Computed values

According to DFT-r2SCAN, Nb5Cr (P4/mmm) has a cell volume per atom of 16.9 Å³/atom.